DFT results

When substitutional sulfur on the oxygen site (SO) in Ga1 In1 O4 Zn1 (P2/m) (Ga and Zn ordered in rows, charge +1, spin 1/2, on the O site with 2 Ga and 2 Zn at a mean 2.03 Å, about Cs symmetry, nucleus: Ga with 3 O at 1.82 to 1.89 Å and 1 S at 2.25 Å, 2.25 Å from the atom with the most spin, mean of 2 alike) is calculated with PBEsol on HSE06 geometries (remark: this charge is never the stable one; the sign means little, as η is near 1), the ⁶⁹Ga quadrupolar coupling constant C$_Q$ is -25.8 MHz. We ran a collision-limit estimate on r²SCAN-D4//PBE0-D3(BJ) on the gas-phase reaction AlMe2(NSi2H6) → AlMe2 + NSi2H6 (NSi2H6: disilylamido) (remark: not checked against measurements) and found that its common logarithm of an upper bound on the high-pressure-limit rate constant in s⁻¹ at 200 °C is -30.5, its common logarithm of an upper bound on the high-pressure-limit rate constant in s⁻¹ at 300 °C is -21.8 and its common logarithm of an upper bound on the high-pressure-limit rate constant in s⁻¹ at 400 °C is -15.7. When the surface reaction CH$_3$CH(ads) → CH$_3$(ads) + CH(ads) on Mo/N-terminated β-Mo$_2$N(001) is calculated with RPBE//rev-vdW-DF2, the intrinsic activation energy of the surface step, from the adsorbed reactant is 0.61 eV. When Ag on Ga's site in CuAu-ordered GaAlAs2 (P-4m2) (an ordered alloy) is calculated with DFT (r2SCAN) (remark: the spin is unsure), the unpaired-spin count for q = 0 is 2, the unpaired-spin count for q = -1 is 1, the unpaired-spin count for q = -2 is 0.0, the local magnetic moment on the Ag atom in charge state 0, within its PAW sphere is 0.20 μ_B and the local magnetic moment on the Ag atom in charge state -1, within its PAW sphere is 0.11 μ_B. We ran ωB97M-V//ωB97X-D3(BJ) on the gas-phase electron-impact dissociative ionization e + RuCl(NH$_2$) → RuCl⁺ + NH$_2$ + 2e (remark: not checked against measurements) and found that its thermodynamic threshold (T = 0 K) is 11.21 eV. We ran HSE06 ΔSCF on r²SCAN geometries on a Ga atom (with a share of the trapped electrons; neighbours O at 1.86, 1.88 and 1.92 Å; nearest metal Ga at 2.41 Å; 4.73 Å from the defect) at interstitial H (charge -1; as a hydroxyl; nearest metals Ga at 2.4 Å, Ga at 2.5 Å, Ga at 2.5 Å, Ga at 2.6 Å and Ga at 2.9 Å) in Ga$_2$O$_3$ in the amorphous state (remark: not checked against measurements; a learned potential made the glass; metals trap two of the electrons, and in HSE06 such forms are almost never as stable as charge +1; without the cell's charged background, about 0.2 eV higher per unit of positive charge) and found that its Ga 2p chemical shift in binding energy, referenced to the average of all Ga sites in the defect-free film is -0.31 eV. When the aqueous oxidation of the In-P bond of InCl2(H2O)-PH2 (a cluster model of InP) by Br2 (3 further explicit waters, etchant at 1 mol/L, multistep oxidation) is calculated with ωB97M-V/C-PCM//B3LYP-D4 (remark: this method missed its lab check; no saddle was found, so a constrained structure stands in for it; includes the metal's uptake of water; the metal may hold too few waters), the Gibbs energy of the first transition state relative to the separated reactants (P-Br forms and Br-Br breaks, 25 °C) is 15.2 kJ/mol. We ran HSE06 on r²SCAN+rVV10 geometries on monoclinic ZrO$_2$, space group P21/c, with Ti substituted on 18.8% of the cation sublattice (fully relaxed Zr$_{26}$Ti$_6$O$_{64}$ supercell, one special quasi-random structure) (remark: not checked against measurements) and found that its highest occupied state relative to that of the ferroelectric Pca2_1 phase (anion alignment) is 0.05 eV and its ΔE$_{CBM}$ vs polar Pca21 phase (anion alignment) is 0.19 eV. We ran r²SCAN+rVV10 on a substrate-free ZrO$_2$ film with a thickness of 6 cation layers, cut parallel to the (010) plane of the polar Pca21 crystal (polarization along c, H$_2$O adsorbed on both sides, 2 per side per 27 Å² surface cell) (remark: not checked against measurements) and found that its mean cation q$_{Bader}$ (cation layer 1 from the surface, two-face average) is 2.69 e, its mean cation q$_{Bader}$ (cation layer 2 from the surface, two-face average) is 2.68 e and its mean cation q$_{Bader}$ (cation layer 3 from the surface, two-face average) is 2.68 e. When nickel on a lattice site (NiSi) in c-Si (most favourable atomic arrangement for each defect charge) is calculated with DFT (r2SCAN) (remark: the spin is unsure), the (0/-1) thermodynamic transition level above the valence band edge is 0.49 eV, the dε(0/-1)/dP, referenced to the VBM is 1 meV/GPa and the pressure coefficient of the energy separation from the (0/-1) level up to the CBM is -19 meV/GPa. Experimentally, Si (Fd-3m) has a defect level above the valence band of 0.18 eV (single crystal, for Ni, acceptor). We ran transition-state theory on rev-vdW-DF2//r²SCAN+rVV10 on methylsilane adsorbed on amorphous Al2O3 with 7.2 OH per nm² (1.11 nm² cell, gas at 10 Pa) (remark: not checked against measurements; includes a surface proton's move; one patch of a glass that a learned potential made; the slab has a lower form) and found that its log10 of the fractional coverage of physisorbed or chemisorbed intact molecules in equilibrium with the gas at 250 °C, not counting reactions is -8.0. When the etch step *RhF2 + *F → RhF3(g) (the Rh is an adatom, and takes F from the terrace) on Rh(111) with 9.1×10¹⁴ F/cm² on its terrace (periodic surface cell, 0.99 nm² in area) is calculated with transition-state theory on rev-vdW-DF2//r²SCAN+rVV10 (remark: not checked against measurements; a higher saddle may lie on the way; its electronic state is in doubt; r2SCAN+rVV10's magnetism here may be an artefact; the products lie above the transition state), the log10(k/s⁻¹) for barrier crossing at 25 °C is 10.7, the log10(k/s⁻¹) for barrier crossing at 250 °C is 11.4 and the log10(k/s⁻¹) for barrier crossing at 600 °C is 11.8. When a surface Ti atom (bonded to 5 N, and to N of the adsorbate; 0.1 Å below the adsorbate-free surface's top heavy atom) beside intact adsorbed Zr(NMe2)4 on bare, unpassivated (100) TiN (surface concentration Γ = 0.86 nm⁻²) is calculated with PBEsol ΔSCF on r²SCAN+rVV10 geometries (remark: its lab check passed, but had no case like this), the Ti 2p3/2 core-level shift with respect to the substrate line is -0.10 eV. When substitutional rhenium on the aluminum site (ReAl) in Al1 Ni1 (Pm$\bar{3}$m) is calculated with RPBE + defect scattering theory (remark: not checked against measurements; it's magnetic in only some functionals), the dρ_0/dc (c → 0) is 21.1 μΩ cm per at.%. We ran LAK on interstitial N in a stack of orthorhombic Hf0.5Zr0.5O2 between TiN(111) electrodes with 5.6 more O per nm² (separation of 1.4 Å from the electrode's top atomic plane facing interface 2, areal concentration 6.3×10¹³ cm⁻²) (remark: one site in one model; the defect moves or rebonds away from this site; not checked against measurements) and found that its formation energy at the metal gate Fermi level, chemical potential from N$_2$ molecules is -1.29 eV. When the BHOH* fragmentation step giving BH* + OH* on an Mo(321) slab is calculated with rev-vdW-DF2 (remark: this method missed its lab check), the intrinsic activation energy of the surface step, from the adsorbed reactant is 0.42 eV. We ran r²SCAN+rVV10 on zinc- and titanium-codoped wurtzite AlN, with 8.33% and 8.33% of cation sites occupied, respectively ((0001) film, biaxial strain ε = +3%, one quasi-random cation arrangement in an Al$_{40}$Zn$_4$Ti$_4$N$_{48}$ cell) and found that its ECN of Al is 4.0, its mean bond length around Al is 1.915 Å, its ECN of Zn is 4.0, its mean bond length around Zn is 2.061 Å, its ECN of Ti is 4.0 and its mean bond length around Ti is 1.947 Å. We ran r²SCAN+rVV10 on HCl adsorbed on AlN(0001) with OH on 3/4 of the top Al atoms and H$_2$O on the remaining 1/4 (intact molecule, surface coverage 1.00 nm^-2) (remark: the slab has an unscreened polarization field; the surface is metastable, as it has a lower form; at best metastable, as a reacted form is lower in r2SCAN+rVV10) and found that its Bader charge on the adsorbate (net, positive for electron loss) is -0.02 e and its adsorption-induced change in vacuum level, ΔE$_{vac}$ is 0.42 eV. We ran r²SCAN on HSE06 geometries on the chlorine–vacancy complex (ClC–VSi) in 4H-SiC (4H polytype, charge +1, spin 1, on the hexagonal site of Si and the quasi-cubic site of C, about Cs symmetry, nucleus: Cl with 3 Si at 2.26 to 2.29 Å, part of the defect, 3.05 Å from the atom with the most spin) and found that its eQV_zz/h for ³⁵Cl is 20.2 MHz and its net unpaired spin inside the atomic Voronoi polyhedron is 0.021 electrons. We ran HSE06 on r²SCAN geometries on an In atom (with a share of the trapped electrons; neighbours O at 2.12, 2.23 and 2.30 Å; nearest metal In at 2.99 Å; 3.58 Å from the defect) at an O vacancy holding one H (charge -1; as H on metal; the missing O was bonded to 1 In, 1 Ga and 2 Zn; nearest metals Ga at 1.7 Å, Zn at 2.1 Å, In at 2.5 Å, Zn at 2.9 Å and Zn at 3.5 Å) in amorphous 4:2:3 indium-gallium-zinc oxide (remark: such values missed their lab check, which had only other elements; a learned potential made the glass; it may ionize in a larger cell; metals trap two of the electrons, and in HSE06 such forms are almost never as stable as charge +1) and found that its ¹¹⁵In nuclear quadrupole coupling constant (C_Q) is 312 MHz and its EFG tensor asymmetry is 0.12. We ran r²SCAN+rVV10 on a C atom (bonded to 3 H and C; C-C 1.53 Å; the 2nd highest in binding energy of 3 such; one of 3 alike) of gaseous N,N'-di-tert-butylacetamidine (HtBu-amd) (isolated-molecule calculation) and found that its d(C–H) is 1.09 Å. We ran HSE06 + transition-state theory with r²SCAN prefactors on oxygen vacancy in amorphous In–Ga–Zn–O (In:Ga:Zn = 3:2:1) (174-atom model no. 6) (remark: a learned potential made the glass; not checked against measurements) and found that its activation energy of diffusion for the defect in the +2 charge state, 100–400 °C is 1.49 eV and its log10 of the diffusion pre-exponential factor D$_0$ in cm²/s, charge state +2, 100 to 400 °C is 0.8. We ran r²SCAN molecular dynamics on a primary knock-on oxygen atom in N2 O1 Si2 (sinoite-type, a > b > c, coordinated by 2 Si, 200-atom cell, T = 0 K, initial velocity along [0.31 -1 -0.4], 80° from a bond vector toward a neighbor, aimed to miss the N atom 4.1 Å ahead by 0.8 Å) (remark: this method missed its lab check in oxides; from the kinematics of one head-on collision with a free atom) and found that its lowest H ion impact energy that can deliver the threshold recoil for any residual damage is 56.0 eV, its lowest He ion impact energy that can deliver the threshold recoil for any residual damage is 19.5 eV, its lowest B ion impact energy that can deliver the threshold recoil for any residual damage is 13.0 eV, its lowest F ion impact energy that can deliver the threshold recoil for any residual damage is 12.6 eV, its lowest Ar ion impact energy that can deliver the threshold recoil for any residual damage is 15.3 eV and its lowest As ion impact energy that can deliver the threshold recoil for any residual damage is 21.6 eV. We ran ωB97M-V//ωB97X-D3(BJ) on the gas-phase electron-impact dissociative ionization Al(NCO) + e⁻ → Al⁺ + NCO + 2e⁻ (remark: not checked against measurements) and found that its thermodynamic threshold (T = 0 K) is 11.00 eV.